Within GGA-PBEsol, IrPdSi₂ (Pmn2₁) ((001) plane strained biaxially by +3%) is found to have a V/N of 14.8 A^3/atom.
Within MACE-MPA-0 (machine-learned potential), Ga2AlBSb4 (Pm) (remark: without LO-TO splitting) is found to have a highest optical phonon frequency at Γ of 433 cm^-1.
Within PBE+U, V2Mn2O3F9 (P1) is found to have a formation energy of -2.68 eV per atom.
Within GGA-PBE, TiN ((110)-plane biaxial strain: +1.5%, cell clamped out of plane) (remark: without LO-TO splitting) is found to have a highest optical phonon frequency at Γ of 482 cm^-1.